Calculated properties

Within DFT-r2SCAN, Y2MgAu4Si3 (P-4m2, no. 115) is found to have a mean Bader effective charge Q_B of Y of 1.79 e, a mean Bader effective charge Q_B of Mg of 1.60 e, a mean Bader effective charge Q_B of Au of -1.42 e and a mean Bader effective charge Q_B of Si of 0.17 e.
LiFeV(PO4)2F2 (P1, no. 1) was studied in r²SCAN+U, where its mean Bader effective charge Q_B of Li equals 0.92 e, its mean Bader effective charge Q_B of Fe equals 2.10 e, its mean Bader effective charge Q_B of V equals 2.34 e, its mean Bader effective charge Q_B of P equals 3.89 e, its mean Bader effective charge Q_B of O equals -1.46 e and its mean Bader effective charge Q_B of F equals -0.73 e.